Calculated properties

| crystal | space group | theory | remark | magnetization M [Bohr magnetons per atom] |
|---|---|---|---|---|
| FeAsO<sub>4</sub> | P3<sub>1</sub>21 | r²SCAN+U | - | 0.00 |
| Li2Fe3RuO8 | P4332 | r²SCAN+U | the magnetic order is undecided | 0.86 |